{"compound": "tetragonal (P4mm) PbZr0.5Ti0.5O3(001) sandwiched between short-circuited Al(001) electrodes", "system": "16 cation planes thick, ending in (Zr,Ti)O2 below and PbO above, ordered alloy, fcc Al strained to fit the film, abrupt single-domain model", "method": "r²SCAN+rVV10", "remark": "not checked against measurements; an electrode reconstructed", "energy difference between the polarities (polarized up minus down) [J/m²]": -1.04}
{"compound": "a shorted capacitor of wurtzite Al0.67Sc0.33N (0001) between Mo(110) electrodes", "system": "8 cation planes thick, ordered alloy with zigzag chains of the rarer cation, bcc Mo strained to fit the film, single domain, with Mg in place of all the outermost cations at its top interface", "method": "PBEsol with a finer k-mesh on r²SCAN+rVV10 geometries", "remark": "not checked against measurements; an interface reacted", "energy difference between the polarities (polarized up minus down) [J/m²]": 0.82}